Calculated properties

PBEsol+DMFT run on Cl5IRu2 (No. 38) finished: max. long-lived d moment (PM state) = 0.297 Bohr magnetons, max. d-shell μ_inst = 1.402 Bohr magnetons
PBEsol+DMFT run on LiSc2RuO6 (P21/c) (remark: not the ground state) finished: max. long-lived d moment (PM state) = 2.342 Bohr magnetons, max. d-shell μ_inst = 2.659 Bohr magnetons
PBEsol+DMFT run on FeMn3S6 (No. 148), Ni atom occupying a Mn lattice site (site 1 of 2), 1 out of 9 finished: max. long-lived d moment (PM state) = 3.777 Bohr magnetons, max. d-shell μ_inst = 3.927 Bohr magnetons
PBEsol+DMFT run on Co9Si2Y (No. 141) finished: max. long-lived d moment (PM state) = 0.464 Bohr magnetons, max. d-shell μ_inst = 1.477 Bohr magnetons
PBEsol+DMFT run on FeInMn2N (No. 123), neutral Fe-on-In antisite, supercell of 30 atoms finished: max. long-lived d moment (PM state) = 3.198 Bohr magnetons, max. d-shell μ_inst = 3.443 Bohr magnetons
PBEsol+DMFT run on Co2Fe3Si3 (No. 65) finished: max. long-lived d moment (PM state) = 2.337 Bohr magnetons, max. d-shell μ_inst = 2.586 Bohr magnetons
PBEsol+DMFT run on AlGa4Pd (No. 140) finished: max. long-lived d moment (PM state) = 0.005 Bohr magnetons, max. d-shell μ_inst = 0.779 Bohr magnetons
PBEsol+DMFT run on Co2GeLa2Si (No. 99) finished: max. long-lived d moment (PM state) = 0.414 Bohr magnetons, max. d-shell μ_inst = 1.460 Bohr magnetons, quasiparticle mass renormalization = 1.750
PBEsol+DMFT run on Zr2TiCo6P6 (Fmmm) finished: max. long-lived d moment (PM state) = 0.270 Bohr magnetons, max. d-shell μ_inst = 1.645 Bohr magnetons, quasiparticle mass renormalization = 1.470
PBEsol+DMFT run on FeTa (No. 221) finished: max. long-lived d moment (PM state) = 0.833 Bohr magnetons, max. d-shell μ_inst = 1.837 Bohr magnetons, quasiparticle mass renormalization = 2.247
PBEsol+DMFT run on Mn3S8Y3 (No. 166), Fe atom occupying a Mn lattice site (4-fold site), 1 out of 6 (remark: not the ground state) finished: max. long-lived d moment (PM state) = 4.463 Bohr magnetons, max. d-shell μ_inst = 4.515 Bohr magnetons
PBEsol+DMFT run on Ni3Zn2O8 (C2/m), S substituting for O (next to 3 Ni), 12.5% S finished: max. long-lived d moment (PM state) = 0.954 Bohr magnetons, max. d-shell μ_inst = 1.381 Bohr magnetons
PBEsol+DMFT run on CTaTi (No. 160), Hf atom occupying a Ta lattice site (site 1 of 2), 1 out of 8 finished: max. long-lived d moment (PM state) = 0.114 Bohr magnetons, max. d-shell μ_inst = 1.562 Bohr magnetons
PBEsol+DMFT run on IrNiSrZn, (11-20)-oriented film, approximately 8 Å thick finished: max. long-lived d moment (PM state) = 0.190 Bohr magnetons, max. d-shell μ_inst = 0.997 Bohr magnetons, quasiparticle mass renormalization = 1.327
PBEsol+DMFT run on ZrVSb, (100) film, about 8 Å thick (on the ordered crystal's own axes) finished: max. long-lived d moment (PM state) = 0.922 Bohr magnetons, max. d-shell μ_inst = 2.209 Bohr magnetons, quasiparticle mass renormalization = 1.485
PBEsol+DMFT run on Mn4SnTi (No. 216), neutral Ti-on-Mn antisite, supercell of 24 atoms finished: max. long-lived d moment (PM state) = 0.845 Bohr magnetons, max. d-shell μ_inst = 2.164 Bohr magnetons
PBEsol+DMFT run on Co2IrW, (010)-oriented film, t_film ≈ 9 Å, surface ∥ parent {10-10}_hex, Ru replacing the outermost Ir finished: max. long-lived d moment (PM state) = 0.394 Bohr magnetons, max. d-shell μ_inst = 1.594 Bohr magnetons, quasiparticle mass renormalization = 1.443
PBEsol+DMFT run on Co4Fe4Ga4NbTa3 (No. 215) finished: max. long-lived d moment (PM state) = 0.553 Bohr magnetons, max. d-shell μ_inst = 1.748 Bohr magnetons, quasiparticle mass renormalization = 1.820
PBEsol+DMFT run on Co7Cr (No. 225), neutral Co vacancy (next to 12 Co), supercell of 32 atoms finished: max. long-lived d moment (PM state) = 1.209 Bohr magnetons, max. d-shell μ_inst = 2.464 Bohr magnetons
PBEsol+DMFT run on ClFeO2Sr (No. 12), neutral Fe vacancy, supercell of 30 atoms (remark: not the ground state) finished: max. long-lived d moment (PM state) = 4.641 Bohr magnetons, max. d-shell μ_inst = 4.675 Bohr magnetons
PBEsol+DMFT run on dittmarite-type H2KNiO5P(100) surface, 5.5 Å thin film finished: max. long-lived d moment (PM state) = 1.880 Bohr magnetons, max. d-shell μ_inst = 1.912 Bohr magnetons
PBEsol+DMFT run on AuFe4Ta (No. 216), In atom occupying an Au lattice site, 1 out of 4 finished: max. long-lived d moment (PM state) = 1.329 Bohr magnetons, max. d-shell μ_inst = 2.153 Bohr magnetons
PBEsol+DMFT run on GeMn4S8 (No. 166), neutral S vacancy (3-fold site), supercell of 26 atoms finished: max. long-lived d moment (PM state) = 4.163 Bohr magnetons, max. d-shell μ_inst = 4.244 Bohr magnetons
PBEsol+DMFT run on tetragonal NiO4Rh2 finished: max. long-lived d moment (PM state) = 1.924 Bohr magnetons, max. d-shell μ_inst = 1.958 Bohr magnetons
PBEsol+DMFT run on C2CrO6Rb (No. 148), Ge atom occupying a C lattice site, 1 out of 8 finished: max. long-lived d moment (PM state) = 2.964 Bohr magnetons, max. d-shell μ_inst = 3.090 Bohr magnetons
PBEsol+DMFT run on Cu2Ir (No. 164), Pd atom occupying a Cu lattice site, 1 out of 18 finished: max. long-lived d moment (PM state) = 0.023 Bohr magnetons, max. d-shell μ_inst = 0.659 Bohr magnetons
PBEsol+DMFT run on Co4InS8 (No. 216), neutral In-on-S antisite (4-fold site), supercell of 26 atoms finished: max. long-lived d moment (PM state) = 0.201 Bohr magnetons, max. d-shell μ_inst = 1.404 Bohr magnetons
PBEsol+DMFT run on FeIr2Rh (Pmm2), (110) surface, 6.5 Å film (remark: not the ground state) finished: max. long-lived d moment (PM state) = 2.233 Bohr magnetons, max. d-shell μ_inst = 2.638 Bohr magnetons
PBEsol+DMFT run on RhRuSi2Sr(100) surface (No. 119), 4.2 Å thin film finished: max. long-lived d moment (PM state) = 0.123 Bohr magnetons, max. d-shell μ_inst = 1.425 Bohr magnetons, quasiparticle mass renormalization = 1.115
PBEsol+DMFT run on Ti2Pt2Se5Te3 (P3m1), neutral Se vacancy (site 4 of 5), 36-atom cell finished: max. long-lived d moment (PM state) = 0.221 Bohr magnetons, max. d-shell μ_inst = 1.499 Bohr magnetons
PBEsol+DMFT run on F6PbPd (No. 166) finished: max. long-lived d moment (PM state) = 0.087 Bohr magnetons, max. d-shell μ_inst = 1.014 Bohr magnetons
PBEsol+DMFT run on Co2IrNi3Rh2 (No. 69) finished: max. long-lived d moment (PM state) = 1.093 Bohr magnetons, max. d-shell μ_inst = 1.729 Bohr magnetons, quasiparticle mass renormalization = 2.227